According to r²SCAN, Be$_{2}$S$_{3}$Zn (P6$_{1}$) has an electron DOS mass of 2.73 m0, a valence-band DOS effective mass of 2.21 m0, a minimum interband spacing to the next-higher band over near-edge electron states of 0.00 eV, a smallest principal value of the conduction-band effective mass tensor of 0.55 m0, a heaviest principal electron mass of 1.06 m0 and an absolute CBM offset between spin channels of 0.00 eV.

At the a search for surface states (r2SCAN) level, ordered Ga$_{0.5}$Al$_{0.5}$P (Pna2$_{1}$) (remark: may differ on a face or cut of like energy) shows a calculated extent of unoccupied surface states into the band gap of 0.11 eV, a calculated extent of occupied surface states into the band gap of 0.00 eV and a calculated total extent of surface states into the band gap of 0.11 eV.